compound  space group  system  theory  remark  E_surf [J m-2]
ScHf₂Si₂(100) slab  P4/mbm, tetragonal  3.5 Å film  r2SCAN+SOC  doubtful: it includes the strain energy of another functional's geometry  2.3
SrP₂(001) slab  P2₁/c, monoclinic  5.9 Å film  LDA  doubtful: it includes the strain energy of another functional's geometry  0.7
RhPd(112̄0) slab  P3m1, trigonal  8.1 Å film  PBEsol  -  2.3
IrCuB(100) slab  Fdd2, orthorhombic  8.6 Å film  r2SCAN  -  2.1
VNiSi(100) slab  Pnma, orthorhombic  5.9 Å film  r2SCAN  doubtful: it includes the strain energy of another functional's geometry  2.9
LiBaInCl6  P312  (11-20) surface, 9.9 Å film  HSE06  -  0.2
rubidium calcium chloride (RbCaCl₃)  R3c, rhombohedral  (112̄0)-oriented surface, 3.8 Å film  HSE06  -  0.3
Nb₃Ni₂(110) slab  I4/mmm, tetragonal  6.8 Å film  r2SCAN  -  2.2
Nb₂B₃(001) slab  Cmcm, orthorhombic  7.8 Å film  PET-OMat-S (machine-learned potential)  -  3.1
Sn₃P₄(112̄0) slab  R3̄m, rhombohedral  6.1 Å film  PBEsol  -  0.6
SrAuAg₂(112̄0) slab  R3m, rhombohedral  7.0 Å film  HSE06  doubtful: it includes the strain energy of another functional's geometry  0.7
Pb3SSeTe  C2/m  (100) surface, 13.0 Å film  HSE06  -  0.2
fluorite neptunium dioxide(110) slab  -  9.4 Å film  PBEsol  -  1.3
Pt₄NiAu(101) slab  P4/mmm, tetragonal  10.7 Å film  PET-OMat-S (machine-learned potential)  -  1.7
HfPd₃Al₂(101̄0) slab  P3̄m1, trigonal  7.7 Å film  r2SCAN  -  1.7
BaCuBiTe₃(010) slab  P2₁/m, monoclinic  4.4 Å film  HSE06  -  0.3